compound  symmetry  system  theory  remark  result
Pt$_2$YMg$_4$  P4$_2$/mnm  -  PET-OMAD-S (machine-learned potential)  -  Voigt–Reuss–Hill shear modulus 23.95 GPa; Hill Young's modulus E$_H$ 64.35 GPa; elastic constant C$_{11}$ 94.83 GPa; elastic constant C$_{12}$ 54.59 GPa; elastic constant C$_{13}$ 53.95 GPa; elastic constant C$_{33}$ 102.8 GPa
AuMgBaSiGe  C222$_1$  -  PET-MAD-S 1.6 (machine-learned potential)  -  formation energy from the elements -0.56 eV/atom
B11 AgTi  P4/nmm  point defect In$_{Ti}$, 1 out of 16  r²SCAN  -  DOS within ~0.4 eV of E$_F$ 0.522 states/eV per atom
Pd$_5$Sc$_4$Y (110) surface  P4/mmm  7.0-Å-thick slab  PET-OMAD-S (machine-learned potential)  -  specific surface energy 1.18 J m-2
Sr2Ag  I4/mcm  (101) surface, 7.9 Å film  GGA-PBEsol  -  vacuum work function 2.59 eV
Zr2CoNiGe2  Pmc21  -  HISS  -  calculated energy band gap 0.00 eV
Ga2Al3PSb2As2  C2  -  MACE-MPA-0 (machine-learned potential)  -  formation energy from the elements -0.31 eV/atom
Cd3ZnS2Te2  Pmm2  -  HSE06  -  calculated max. energy gap near E$_F$ 1.387 eV; calculated E$_{LUMO}$ − E$_{HOMO}$ 1.387 eV
Sr$_2$Ag$_2$PBi  P3m1  -  HSE06  -  DOS within ~0.2 eV of E$_F$ 0.009 states/eV per atom
Sc$_4$C$_2$Bi  R-3m  point defect W$_{Sc}$ (site 2 of 2), 6.25% W doping  LDA  -  DOS within ~0.4 eV of E$_F$ 0.649 states/eV per atom
Ca3Pd2Au  P4/mmm  -  HSE06  doubtful: it includes the strain energy of another functional's geometry  formation energy from the elements -0.74 eV/atom
Ti$_2$Ge (001) surface  I4/mmm  14.3-Å-thick slab  HISS  doubtful: it includes the strain energy of another functional's geometry  specific surface energy 1.70 J m-2
Hf4Ti4Ni3Pd  Pm  -  GGA-PBEsol  -  calculated energy band gap 0.00 eV
GaAg$_2$Ba$_4$  R-3m  point defect Cd$_{Ag}$, 1 out of 8  HSE06  -  substitution energy E$_{sub}$ -0.14 eV
Ta3Al2  P4/mbm  -  r²SCAN  -  cell parameter a 6.941 angstrom; c-axis lattice parameter 3.478 angstrom; density ρ 11.83 g/cm³; average nearest-neighbor distance ⟨d$_{NN}$⟩ 2.583 angstrom; separation of the closest pair of atoms 2.465 angstrom
PdZrAs  P31m  point defect Nb$_{Zr}$, 1 out of 9  rev-vdW-DF2  doubtful: it includes the strain energy of another functional's geometry  substitution energy E$_{sub}$ 1.49 eV
Y$_4$N$_3$  I4/mmm  -  TPSS  -  DOS within ~0.4 eV of E$_F$ 0.357 states/eV per atom
CdAl4As4Se  Cm  -  GGA-PBEsol  doubtful  average electron effective mass 0.16 m_0
GaAgV$_4$C$_2$ (11-20) surface  P-6m2  4.3-Å-thick slab  HSE06  -  calculated energy band gap 0.00 eV
MnPt  P4/mmm  point defect Sn$_{Pt}$, 1 out of 16  GGA-PBEsol  doubtful: the run may have ended in a false, metastable or unconverged electronic or spin state  DOS within ~0.4 eV of E$_F$ 0.519 states/eV per atom; largest local magnetic moment (spin contribution) 3.497 μB
PtMnSe$_4$  C2/m  two-dimensional structure, 1 monolayer  HSE06  not the ground state; doubtful: it includes the strain energy of another functional's geometry  formation energy from the elements -0.48 eV/atom
VZr$_3$S$_8$  R-3m  two-dimensional structure, 2 monolayers  HSE06+D3(BJ)  doubtful  conduction band minimum below the vacuum level 5.79 eV
Sc3CuAl2  P4/mmm  -  HSE06  -  volume 18.7 Å³ per atom
AlFe$_3$V$_2$  -  slab cut parallel to the (101) plane, ~11 Å slab cut parallel to {310} of the cubic parent structure, with Co occupying the outermost Fe sites  GGA-PBEsol  -  DOS within ~0.2 eV of E$_F$ 0.832 states/eV per atom; spin polarization near the Fermi level -1.60 %; largest local magnetic moment (spin contribution) 0.679 μB
Mo$_4$SSe$_5$Te$_2$  P3m1  point defect V$_{Mo}^{0}$ (site 3 of 4), 36-atom host supercell  SCAN+rVV10  doubtful: the moment doesn't fit the electron count, so bands are partly filled on this k-mesh  cell spin magnetic moment 1.108 μB; largest local magnetic moment (spin contribution) 0.143 μB
CrPd4  -  (001) film, about 8 Å thick, with V for the outermost Cr  GGA-PBEsol  doubtful  net magnetic moment μ 0.31 μB/atom
Bi$_2$SnIn$_2$  C2/m  -  HSE06  doubtful  formation energy from the elements 0.06 eV/atom
In$_2$Cu$_4$TiMg  P4/mmm  point defect V$_{Cu}^{0}$, 32-atom simulation cell, with respect to the elemental phases  GGA-PBEsol  -  ΔE$_f$ 0.38 eV
Ga$_2$PdPtCa (100) surface  P4/nmm  8.2-Å-thick slab  r²SCAN+SOC  -  vacuum work function 3.79 eV
Nb$_3$TaCa$_3$N$_8$  R-3m  point defect P$_{N}$ (3-fold site), 12.5% P doping  HSE06  -  DOS within ~0.4 eV of E$_F$ 0.196 states/eV per atom
ZrS$_2$Br$_2$  -  two-dimensional structure  TASK  -  conduction band minimum below the vacuum level 4.24 eV
InAlN2  Pna21  (010) surface, 10.0 Å film  HSE06  -  ionization energy 6.18 eV